Calculated properties

r2SCAN+rVV10 run on α-AlF3(01-12) at its sixfold site, reaction Al* + 3 F* + H2O(g) → Al vacancy + AlF2(OH)(g) + HF(g) at a top Al atom (originally bonded to 6 F), 1.92 nm² cell (remark: this method missed its lab check on which materials etch) finished: overall reaction energy per atom removed = 6.21 eV
RPBE//r2SCAN+rVV10 run on GaF3(01-12) (5-fold-coordinated site), reaction Ga* + 3 F* + 2 CF3COOH(g) → Ga vacancy + GaF(CF3COO)2(g) + 2 HF(g) at a top Ga atom (originally bonded to 5 F), 2.01 nm² cell (remark: r2SCAN+rVV10 missed its lab check on which materials etch) finished: overall reaction energy per atom removed = 2.21 eV